Formula  Symmetry  Case  Theory  Result
delta′-Ti2N  -  neutral oxygen interstitial defect (O(i)), 30-atom cell  PBEsol  average DOS within approximately ±0.4 eV of the Fermi level 0.476 states/eV per atom
Ru2Pt2NiAl5  P4mm, tetragonal  -  r²SCAN  average DOS within approximately ±0.4 eV of the Fermi level 0.372 states/eV per atom
Cu3Au-type PtCu3  -  zinc-on-platinum substitution (Zn(Pt)), 1 in 8  optB86b-vdW  average DOS within approximately ±0.4 eV of the Fermi level 0.336 states/eV per atom
CuSnO2  P4mm, tetragonal  gallium-on-copper substitution (Ga(Cu)), 25% Ga  rev-vdW-DF2  average DOS within approximately ±0.4 eV of the Fermi level 0.182 states/eV per atom
NiAg3Cu4  Cm, monoclinic  -  PBEsol  average DOS within approximately ±0.4 eV of the Fermi level 0.469 states/eV per atom
GeSb2Se4  R-3m, rhombohedral  neutral germanium-on-antimony antisite (Ge(Sb)), under +1.5% of biaxial strain in the (0001) plane (on the ordered crystal's own axes), 28-atom cell  PBEsol  average DOS within approximately ±0.4 eV of the Fermi level 0.346 states/eV per atom
Pb4FeRuTa2O12  I4/mmm  -  AM05  average DOS within approximately ±0.4 eV of the Fermi level 0.190 states/eV per atom; spin polarisation near the Fermi level -62.70 %; max. atomic spin moment ms 3.713 μB
In3P2As  I4/mmm, tetragonal  zinc-on-indium substitution (Zn(In)) (next to 1 As and 5 P), 1 in 15  r²SCAN  average DOS within approximately ±0.4 eV of the Fermi level 0.445 states/eV per atom